First-principles data

r2SCAN run on CaCuO2 (P4/mmm), Sn substituting for Cu, 12.5% Sn finished: lattice parameter a = 3.902 Å, lattice parameter c = 3.147 Å, change in cell volume per atom = 3.073 %
PBEsol run on orthorhombic In₃Ga₅P₂Sb₆ (Pmm2, No. 25), S_P (next to 2 Ga and 2 In), sublattice concentration 1/4 finished: ΔE_sub = -0.23 eV
MACE-MPA-0 (machine-learned potential) run on rhombohedral SrCrF₆ (strontium chromium fluoride) (R3̄m, No. 166), (112̄0) surface, 3.6 Å thick film finished: specific surface energy = 0.21 J m⁻²
HSE06+D3 run on monoclinic NbI₃Br (C2/m, No. 12) finished: cell volume per atom = 35.8 Å³ per atom
r2SCAN run on monoclinic Ba₆SSe₅ (C2/m, No. 12), I_Se (site 2 of 3), sublattice concentration 1/15 finished: lattice parameter a = 8.111 Å, b = 14.05 Å, lattice parameter c = 8.117 Å, mean dopant–neighbour distance over the 6 closest atoms = 3.496 Å, change in cell volume per atom = 0.596 %
HSE06 run on RbAuS2 (P4/mbm), (100) surface, 15.3 Å film finished: EA = 4.16 eV
PBEsol run on monoclinic Zr₈CN₂ (C2/m, No. 12) finished: formation energy = -0.86 eV/atom
vdW-DF run on monoclinic TaWSSe₃ (Cm, No. 8), Nb_Ta (next to 1 S and 5 Se), sublattice concentration 1/4 finished: average DOS within approximately ±0.4 eV of the Fermi level = 0.382 states/eV per atom
PET-MAD-S 1.6 (machine-learned potential) run on monoclinic TiMoReS₆ (titanium molybdenum rhenium sulfide) (Cm, No. 8), 2D slab, 1 layer thick (remark: doubtful: it includes the strain energy of another functional's geometry) finished: formation energy = -0.98 eV/atom
PBEsol run on orthorhombic Ti₂SiGe (Pmmm, No. 47), Ge_Si⁰, simulation box of 32 atoms finished: average DOS within approximately ±0.4 eV of the Fermi level = 0.629 states/eV per atom
HSE06 run on CuInHfO4 (Pmc21), neutral O vacancy (next to 2 Cu and 1 Hf), 28-atom cell finished: average DOS within approximately ±0.4 eV of the Fermi level = 0.071 states/eV per atom
r2SCAN+rVV10 run on Sc4ZrNi5 (P4/mmm), (110) surface, 6.6 Å film finished: specific surface energy = 1.66 J m⁻²
HSE06 run on rhombohedral BaPt₃ intermetallic (R3̄m, No. 166), (112̄0) surface, 9.1 Å thick film (remark: doubtful: it includes the strain energy of another functional's geometry) finished: specific surface energy = 1.24 J m⁻²
r2SCAN run on trigonal MgCdZn₄O₆ (magnesium cadmium zinc oxide) (P3, No. 143), Vac_O⁰ (next to 1 Cd, 1 Mg and 2 Zn), simulation box of 36 atoms finished: mean outward displacement of first-shell atoms from the defect site = -0.158 Å, maximum host-atom displacement = 0.400 Å
PBEsol run on orthorhombic CuHgSI (0 1 0) (Pna2₁, No. 33), 8.3 Å thick film finished: calculated electronic band gap = 1.02 eV
PET-OMat-S (machine-learned potential) run on Pt4Ni4Ga (I4/mmm), (110) surface, 11.1 Å film finished: specific surface energy = 1.91 J m⁻²
WC run on KF (Pm-3m), (110) surface, 6.7 Å film finished: E_vac − E_VBM = 5.18 eV [observed: KF (Fm-3m): ionisation energy 10.44 eV (photoelectric threshold)]
r2SCAN run on orthorhombic Au₈AgIn₂ intermetallic (Immm, No. 71), (0 0 1) surface, 11.8 Å thick film finished: average DOS within approximately ±0.2 eV of the Fermi level = 0.320 states/eV per atom
v2-sregTM run on tetragonal K₂Li₂SeTe (P4mm, No. 99), Se_Te⁰, simulation box of 48 atoms finished: calculated largest eigenvalue gap in the neighborhood of the Fermi level = 2.607 eV, calculated gap between the highest occupied and lowest unoccupied levels = 2.607 eV
HISS run on AuO (P21/c) finished: calculated direct gap Eg,dir = 1.822 eV
r2SCAN run on hexagonal LiBa₂CuP₂ (lithium barium copper phosphide) (P6̄m2, No. 187), Cd_Li, sublattice concentration 1/4 finished: lattice parameter a = 4.317 Å, lattice parameter c = 9.160 Å, mean dopant–neighbour distance over the 3 closest atoms = 2.557 Å, change in cell volume per atom = 1.177 %
optB88-vdW run on rhombohedral CsLiTlBi intermetallic (R3m, No. 160), (112̄0) surface, 9.8 Å thick film finished: E_vac − E_VBM = 3.24 eV
PBEsol run on tetragonal Ag₂TeI₄ (I4/m, No. 87) finished: direction-averaged hole mass mh (harmonic mean) = 1.083 m_e, polycrystalline shear modulus in the Voigt-Reuss-Hill approximation = 7.18 GPa, Hill Young's modulus EH = 17.85 GPa, c11 = 22.52 GPa, c12 = 3.01 GPa
HSE06 run on rhombohedral HfTi₄C₂N₃ (R3m, No. 160), Vac_Ti⁰ (site 4 of 4), simulation box of 40 atoms finished: average DOS within approximately ±0.4 eV of the Fermi level = 0.215 states/eV per atom